- wurtzite Zn0.67Mg0.33O with Ge on 4.17% of the cation sites and compensating vacancies on 4.17% of the cation sites, stress-free, one quasi-random Zn28Mg16Ge2O48 cell, lowest unconstrained path found for polarization reversal in 48 formula units: HSE06 on r2SCAN+rVV10 geometries (remark: not checked against measurements) ferroelectric switching barrier 34.1 meV per formula unit
- α-cristobalite SiO2(101) with 4.9 single silanols per nm², band of the Si-O stretch of OH bonded to Hf and Si (one mode per cell) at the reacting site after the step O-HfCl3* + iPrOH → O-HfCl2(OiPr)* + HCl (earlier: HfCl4 binds at O-H and loses Cl as HCl), 1.6 nm² cell: r2SCAN+rVV10 (remark: the product may have lower forms) mean length of the bonds involved in the stretch 1.668 angstrom, Cartesian force constant of the bonded pair projected onto the bond axis 19.8 eV/Å²